Calculated properties

| Formula | Space group | Functional | Volume [Å³ per atom] |
|---|---|---|---|
| ordered GaTe₀.₅Se₀.₅ | Fmmm | DFT-PBE | 27 |
| ordered Ge₀.₃₇₅Si₀.₆₂₅ | Cmm2 | DFT-PBE | 22 |
| LaO₃Y | P3m1 | DFT (LDA) | 14 |
| ordered Hf₀.₂₅Zr₀.₇₅S₂ | P-4m2 | DFT-PBEsol | 20 |